a learned potential (on structures that it relaxed and DFT didn't) predicts that MgZrO3 in R3c (ion: H, by: interstitial, directions: 3) has a 3D migration barrier of interstitial H (machine-learning potential) of 0.718 eV.
a learned potential (on structures that it relaxed and DFT didn't) predicts that FeTiTaO6 in P4_2nm (ion: H, by: interstitial, directions: 3) has a 3D migration barrier of interstitial H (machine-learning potential) of 1.071 eV.